Simulation summary

epsilon-silver vanadium oxide (space group C2/m), hole transport; r2SCAN + spin-orbit coupling (remark: The undoped crystal's own electrons and holes change the coefficient by 10 μV/K or more up to 10¹⁸ per cm³ at 600 K and up to 10²⁰ at 900 K, and the second set's often at heavier doping and lower temperature too. Those values, of which some even have their sign reversed, hang on the gap, and on giving electrons and holes the same relaxation time. r2SCAN usually makes a gap too narrow. HSE06 gives these bands a gap of 1.87 eV); thermoelectric power (TEP) at 900 K with doping of 1e+18 per cubic centimetre -267 uV/K; thermoelectric power (TEP) at 900 K with doping of 1e+19 per cubic centimetre -41 uV/K; thermoelectric power (TEP) at 900 K with doping of 1e+20 per cubic centimetre 376 uV/K; thermoelectric power (TEP) at 900 K with doping of 1e+21 per cubic centimetre 205 uV/K
ordered TiGe0.25Si1.75 (space group I2_12_12_1), temp. 600 K; r2SCAN; wavenumber below which vibrational modes carry 50% of the heat current 83 cm⁻¹; wavenumber below which vibrational modes carry 90% of the heat current 223 cm⁻¹
Sc2YN3 (space group P-3m1), negative charge carriers (e⁻); r2SCAN + spin-orbit coupling (remark: The undoped crystal's own electrons and holes change the coefficient by 10 μV/K or more up to 10¹⁹ per cm³ at 600 K and up to 10¹⁹ at 900 K, and the second set's often at heavier doping and lower temperature too. Those values hang on the gap, and on giving electrons and holes the same relaxation time. r2SCAN usually makes a gap too narrow. HSE06 gives these bands a gap of 0.91 eV); thermoelectric power (TEP) at 300 K with doping of 1e+18 per cubic centimetre -446 uV/K; thermoelectric power (TEP) at 300 K with doping of 1e+19 per cubic centimetre -252 uV/K; thermoelectric power (TEP) at 300 K with doping of 1e+20 per cubic centimetre -92 uV/K; thermoelectric power (TEP) at 300 K with doping of 1e+21 per cubic centimetre -24 uV/K
trinickel boride (Ni3B) (space group Pnma), temp. 300 K; r2SCAN; median phonon MFP for thermal transport 22 nm; median speed of heat-carrying phonons 3.0 km s⁻¹; median phonon lifetime (heat-carrying modes) 6.3 ps
ZnSe (space group R3m); r2SCAN; maximum Pockels coefficient r_max 2.80 pm/V; maximum electro-optic figure of merit n³r 45.2 pm/V; largest electro-optic n³r normalised to the permittivity along the field 4.75 pm/V
SnH5C2PO3 (space group Cc); r2SCAN+rVV10 and r2SCAN; Fröhlich polaron constant α of conduction electrons 4.28; electron polaron binding energy 180 meV; ⟨ħω_LO⟩ 40 meV
CrB-type yttrium monosilicide; r2SCAN; unscreened plasma frequency 3.8 eV; root-mean-square Fermi velocity 0.50 ×10⁶ m/s; electron–phonon coupling-weighted log-average phonon energy ħω_log 23 meV; coupling-weighted RMS phonon energy 26 meV; electron-phonon coupling constant λ times mean square phonon energy 180 meV²; λ-weighted median phonon energy 20 meV
Rb2Bi2(SeO3)3F2 (space group Cm); r2SCAN; electronic contribution to the dielectric constant 3.56; ε_0 − ε_∞ 19.5; optical refractive index 1.89; optical birefringence 0.124; normal-incidence reflectivity from ε_∞ 0.094; electronic polarizability volume 33.4 Å³ per formula unit